With r²SCAN on HSE06 geometries, we obtain for substitutional S on the O site in bixbyite diindium trioxide (space group Ia$\bar{3}$, cubic) (charge +3, spin 1/2, about C1 symmetry, nucleus: In with 5 O at 2.07 to 2.20 Å and 1 S at 2.61 Å, 2.61 Å from the atom with the most spin) (remark: this charge is never the stable one; the isotropic part lacks core polarization) an indium-115 isotropic HFC constant of -69.9 MHz and a ¹¹⁵In anisotropic HF coupling A$_{aniso}$ (A∥ = A$_{iso}$ + 2A_aniso) of -1.15 MHz.